Calculated properties

Crystal & Symmetry & System & Functional & Remark & Result \\
\hline
BiCa$_2$K$_3$O$_6$ & C2/m, monoclinic & - & r2SCAN & - & formation energy -2.1 eV per atom \\
Rh$_2$Mg$_3$Y$_4$ & P2/m, monoclinic & - & r2SCAN & - & shear modulus 24 GPa; Young's modulus 63 GPa \\
Y$_3$Se$_2$ & Pnma, orthorhombic & (100) facet & r2SCAN & - & work function 3.2 eV \\
Y3AgN & Pm-3m & - & r2SCAN & - & shear modulus 47 GPa; Young's modulus 120 GPa \\
DyCo2Ge2 & I4/mmm & - & r2SCAN & - & bulk modulus 126 GPa \\
Al$_6$Co$_5$Mn & Cmmm, orthorhombic & (100) facet & PET-MAD, on structures that it relaxed and DFT didn't & on (100), next to Mn & barrier to splitting adsorbed NH3 by a learned potential, which relaxed the structures 1.09 eV; transition-state energy for splitting NH3 by a learned potential, which relaxed the structures -0.154 eV \\
Al$_4$NiCa & Pmma, orthorhombic & (001) facet & RPBE & - & adsorption energy of N by RPBE -1.02 eV \\
Li2CdSnS4 & Pmn21 & - & G0W0@r²SCAN (with r²SCAN's spin-orbit coupling added) & - & calculated least direct gap by G0W0 with spin-orbit coupling 3.65 eV; calculated excess of the least direct gap over the band gap by G0W0 with spin-orbit coupling 0.00 eV \\